Calculated properties

crystal  space group  case  functional  result
elemental silicon  Fd-3m, cubic  (210) facet, 18.2 Å slab, with a stepped cut in a cell of 6.66 × 10.18 Å at 103°, for the outermost Si atom  r²SCAN  Bader charge 0.23 e; nearest-neighbour Si-Si distance 2.34 Å
table salt  Fm-3m, cubic  (211) facet, 16.0 Å slab, with a stepped cut in a cell of 7.92 × 9.69 Å, for the Cl atom 1.82 Å below the outermost atom  r²SCAN  Bader charge -0.87 e; nearest Cl–Na separation 2.681 Å
zirconium monocarbide  Fm-3m, cubic  (110) facet, 16.7 Å slab, with a stepped cut in a cell of 4.71 × 6.66 Å, for the C atom 1.46 Å below the outermost atom  r²SCAN  Bader charge -1.88 e; nearest C–Zr separation 2.152 Å